Calculated properties

When α-Co (P6$_{3}$/mmc) (+2.4% biaxial strain in the (0001) plane) is calculated with DFT (LDA) (remark: doubtful), the avg. Fermi velocity v$_{F}$ is 3.270 10⁵ m/s. We ran revPBE on ordered Ta$_{0.5}$Nb$_{0.5}$P (P-6m2) (+0.75% biaxial strain in the (0001) plane) and found that its avg. Fermi velocity v$_{F}$ is 3.766 10⁵ m/s. When Eu2HgBi (Fm-3m) is calculated with DFT (PBEsol), the avg. Fermi velocity v$_{F}$ is 3.438 10⁵ m/s and the largest on-site spin moment is 6.877 μ_B. When B2 RuAl (Pm-3m) is calculated with DFT (r2SCAN) (remark: doubtful), the avg. Fermi velocity v$_{F}$ is 5.815 10⁵ m/s. When Se (C2/m) (at 0.5 GPa) is calculated with DFT (LDA), the avg. Fermi velocity v$_{F}$ is 5.639 10⁵ m/s. When ordered In$_{0.5}$Ga$_{0.5}$Se$_{0.5}$Te$_{0.5}$ (P4mm) is calculated with WC, the avg. Fermi velocity v$_{F}$ is 8.072 10⁵ m/s. When beta′-NbRu is calculated with vdW-DF-C09, the avg. Fermi velocity v$_{F}$ is 4.681 10⁵ m/s. We ran SCAN on L12 ScGa$_{3}$ (Pm-3m) (remark: doubtful) and found that its avg. Fermi velocity v$_{F}$ is 7.338 10⁵ m/s. We ran WC on AuIn (Pm-3m) (remark: doubtful) and found that its avg. Fermi velocity v$_{F}$ is 9.973 10⁵ m/s. We ran DFT (LDA) on ZrN (P6$_{3}$/mmc) (remark: doubtful) and found that its avg. Fermi velocity v$_{F}$ is 4.612 10⁵ m/s. When PtFe$_{3}$ (P4/mmm) is calculated with DFT (PBE) (remark: doubtful), the avg. Fermi velocity v$_{F}$ is 2.534 10⁵ m/s. We ran r2SCAN+D3(BJ) on MgLiBi (F-43m) (remark: doubtful) and found that its avg. Fermi velocity v$_{F}$ is 6.433 10⁵ m/s. We ran DFT (LDA) on FeCoPtNi (Pmmm) (-1% uniaxial strain along [010]) (remark: doubtful) and found that its avg. Fermi velocity v$_{F}$ is 3.320 10⁵ m/s. When InGaNSb (R3m) (-0.8% uniaxial strain along [0001]) is calculated with DFT (r2SCAN) (remark: doubtful), the avg. Fermi velocity v$_{F}$ is 4.616 10⁵ m/s.